[r2SCAN on HSE06 geometries] HfO2 (Pca21), Si on Hf's site, charge -1, spin 1/2, about C1 symmetry (remark: the electron may be partly the host's own): N↑ − N↓ summed over all Hf atoms = 0.06 electrons, N↑ − N↓ summed over all O atoms = 0.34 electrons, N↑ − N↓ summed over all Si atoms = 0.60 electrons